1. orthorhombic Sc₂TiGe [Cmcm, No. 63], in the unit cell of TiNb₂Ge: DFT (r2SCAN) theoretical band gap 0.00 eV
2. monoclinic In₃GaP₂Sb₂ [Pm, No. 6]: MN15-L theoretical band gap 0.00 eV
3. tetragonal Ta₃PdNi₂ [P4/mmm, No. 123]: DFT (PBEsol) theoretical band gap 0.00 eV
4. Ti2TaOs [P4/mmm]: hybrid DFT (HSE06) theoretical band gap 0.00 eV
5. In4AsSb3 [Pmm2]: optPBE-vdW theoretical band gap 0.00 eV
6. orthorhombic Ag₂SnSe₂Te [Cmc2₁, No. 36], under 1.5 GPa: DFT (LDA) theoretical band gap 0.00 eV
7. tetragonal Sc₃Cu₂Li [P4/mmm, No. 123], in the unit cell of Sc₃Cu₂Zn: hybrid DFT (HSE06) theoretical band gap 0.00 eV
8. C3F3BrN2S3 [P21/m], on the lattice of C3H3BrN2S3: HSE06+D3(BJ) theoretical band gap 2.26 eV
9. SbPS [P4/nmm]: HSE12 theoretical band gap 0.00 eV
10. PbFe4As10O22 [P-1], +0.5% biaxial strain in the (001) plane: rVV10 (remark: not the ground state) theoretical band gap 0.21 eV
11. Ti3Ga [Cmcm], on the lattice of Ti3Pb: r2SCAN+rVV10 theoretical band gap 0.00 eV
12. trigonal Sn₂W₂S₃Se₅ [P3m1, No. 156]: rev-vdW-DF2 theoretical band gap 0.00 eV
13. hexagonal Zr₆PtAl₂ [P6̄2m, No. 189]: DFT (r2SCAN) theoretical band gap 0.00 eV
14. cubic V₃Al [Pm3̄n, No. 223], (001) in-plane biaxial strain of +1.5%: LDA (VWN) theoretical band gap 0.00 eV [experiment: unstrained V3Al (A15, Pm-3n): band gap = 0 eV (a metal, no gap)]
15. monoclinic CsRb₃Cu₂Sn₂ [Pm, No. 6], (010) in-plane biaxial strain of -0.5%: hybrid DFT (HSE06) theoretical band gap 0.00 eV
16. monoclinic Mg₄ZnCdO₆ [C2, No. 5], +2% [010] uniaxial strain, lateral dimensions fixed: HSE12 theoretical band gap 4.04 eV
17. Ga7AlSe5S3 [P3m1], at 2 GPa: DD-r2SCANH theoretical band gap 2.02 eV
18. Cr3Al4 [I4/mmm], -0.8% biaxial strain in the (001) plane: SCAN+rVV10 theoretical band gap 0.00 eV
19. y-Y₂Si₂O₇, (010) in-plane biaxial strain of -0.5%: DFT (r2SCAN) theoretical band gap 6.00 eV
20. tetragonal MnCo₂Tl₃ [P4/mmm, No. 123]: MS-B86bl theoretical band gap 0.00 eV
21. monoclinic Ti₈CoIr [P2₁/m, No. 11], [001]–[100] shear strain: +1.5%: DFT (LDA) theoretical band gap 0.00 eV
22. rhombohedral CaFe₂BiO₆ [R3, No. 146], antiferromagnetic order between adjacent (0001) planes: MS-B86bl theoretical band gap 0.00 eV
23. triclinic Li₂BeSiTe₄ [P1, No. 1], ε_biax = +4.5% in the (001) plane, all other strains zero: sX-LDA theoretical band gap 0.99 eV
24. Ga3P2As [Immm], on the lattice of In3P2As: rSCAN theoretical band gap 0.00 eV